DFT results

A sheet of Sn2TiS6 was studied in DFT (PBE), where its E_vac − E_CBM equals 6.3 eV.
A freestanding sheet of ZrMo₂O₈ (+3.2% uniaxial strain in its plane, at right angles to a shortest lattice vector) was studied in PBE+U, where its E_vac − E_CBM equals 5.3 eV.
Within SCAN, a sheet of HfPtS2Se2 (+0.8% biaxial strain in its plane) (remark: doubtful) is found to have an E_vac − E_CBM of 5.1 eV.
Within r2SCAN+D3(BJ), a sheet of Sb2Te3 is found to have an E_vac − E_CBM of 4.1 eV.
Within DFT (PBE), a freestanding sheet of Al₂SeS (-1% biaxial strain in its plane) is found to have an E_vac − E_CBM of 3.9 eV.
A freestanding sheet of CdF₂ (+1% biaxial strain in its plane) was studied in DFT (LDA), where its E_vac − E_CBM equals 5.1 eV.
Within LAK, a freestanding sheet of Sn₃Se₅S (-1% biaxial strain in its plane) (remark: doubtful) is found to have an E_vac − E_CBM of 5.1 eV.
Within r2SCAN+D3(BJ), a freestanding sheet of ScAsSe₂Te (remark: doubtful) is found to have an E_vac − E_CBM of 4.2 eV.
A freestanding sheet of WSe₂ (on the lattice of WS2) was studied in DFT (PBE), where its E_vac − E_CBM equals 3.5 eV.
A sheet of SnGeBi4Te8 (+0.75% uniaxial strain in its plane, at right angles to a shortest lattice vector) was studied in DFT (PBE), where its E_vac − E_CBM equals 4.4 eV.
A freestanding sheet of WSSe (+1.5% biaxial strain in its plane) was studied in WC (remark: doubtful), where its E_vac − E_CBM equals 4.3 eV.
Within DFT (PBEsol), a freestanding sheet of Bi₂Te₃ is found to have an E_vac − E_CBM of 4.4 eV.
A sheet of GeSe was studied in rSCAN (remark: doubtful: it relaxed to a cell whose proportions differ from the given one's by over 8%), where its E_vac − E_CBM equals 3.4 eV.
Within HSE06@PBE, a freestanding sheet of Zr₂SSe₃ is found to have an E_vac − E_CBM of 5.2 eV.
Within DFT (r2SCAN), a sheet of InSbSeTe2 (on the lattice of BiSbSeTe2) (remark: doubtful) is found to have an E_vac − E_CBM of 4.9 eV.
Within DFT (PBE), a sheet of Bi2S3 (+1.2% biaxial strain in its plane) is found to have an E_vac − E_CBM of 5.5 eV.